monoclinic La4N2S3 (space group C2/m, #12) by r2SCAN+rVV10 -> average Bader charge of La 1.88 e, average Bader charge of N -1.70 e, average Bader charge of S -1.37 e
C13H8BBr9N6Pd (space group P-1) by r2SCAN+rVV10 -> average volume per atom 16.1 Å^3/atom
monoclinic NaLa2RhO6 (space group P2_1/c, #14) by r²SCAN -> sodium electric field gradient (Vzz) 0.86 ×10²¹ V/m², Na quadrupolar asymmetry parameter ηQ 0.64, magnitude of e²qQ/h at the Na site 2.17 MHz, highest Na NQR frequency 1.15 MHz, lanthanum electric field gradient (Vzz) -10.7 ×10²¹ V/m², La quadrupolar asymmetry parameter ηQ 0.26
hexagonal NaV(NH3)O3 (space group P6_3, #173) by r²SCAN -> average Bader charge of Na 0.89 e, average Bader charge of V 2.20 e, average Bader charge of O -1.08 e, average Bader charge of N -1.30 e, average Bader charge of H 0.48 e
Sc4RhPd2 (space group Cmmm) by r²SCAN -> ΔHf -0.79 eV/atom
trigonal CsSnIO6 (space group P312, #149) by r²SCAN -> theoretical lowest direct bandgap including spin-orbit interaction 3.20 eV
tetragonal HfNb2Pd5Pt4 (space group I4/mmm, #139) by r²SCAN -> L* (CIELAB colour) 78, a* coordinate in CIELAB color space 1, colour coordinate b* -6, C* (CIELAB color) 6
orthorhombic La3Pd3Al8 (space group Immm, #71) by r²SCAN -> bare plasma frequency ωpl 2.45 eV, Fermi velocity vF (rms) 3.38 ×10⁵ m/s, λ × ρ0 30.3 ×10⁻¹⁶ Ω m², minimum plasma frequency 2.14 eV, ħω_p (max) 2.81 eV, resistivity scaling figure of merit ρλ for the best axis 24.4 ×10⁻¹⁶ Ω m²